Simulation summary

cubic calcium ferrate(IV)
functional: LDA (VWN)
net spin moment: 0.65 μ_B/atom

CaZnVO4 [Imma]
functional: AM05
net spin moment: 0.14 μ_B/atom